First-principles data

W$_3$Ti$_2$ in Fmmm, -2.25% (010) biaxial strain
functional: PBE
DOS within ~0.2 eV of E$_F$: 1.106 states/eV per atom
elastic strain energy: 18.67 meV atom⁻¹
average in-plane stress (tensile positive): -8.053 GPa

cinnabar-type mercury telluride, +1% (0001) biaxial strain
functional: PBE
remark: doubtful
average ε$_∞$: 13.35
n$_∞$ (orientational average): 3.653
measured: unstrained HgTe (F-43m): electronic permittivity 14.4, refractive index 3.7

GaCrCa$_2$O$_5$ in Ima2
functional: PBE+U
lattice parameter a: 14.51 Å
cell length b: 5.704 Å
unit cell dimension c: 5.454 Å

Hf2Au in I4/mmm, +0.75% biaxial strain in the (001) plane
functional: LDA
DOS within ~0.2 eV of E$_F$: 0.380 states/eV per atom
mean Fermi velocity ⟨v$_F$⟩: 4.772 10⁵ m/s